Crystal	Symmetry	System	Method	Remark	Calculated minimum vertical band gap [eV]
WSeTe	-	sheet	HSE06@PBE	-	1.874
rhombohedral lutetium tantalate (LuTaO4)	R-3m	-	PBEsol+U	-	2.920
monoclinic ordered Ge0.3125Si0.6875	Pm	-	PBEsol	-	0.459
hexagonal Ga3V3N8	P-6	-	PBEsol	doubtful: the gap is so narrow that the bands may be crossed or inverted	0.617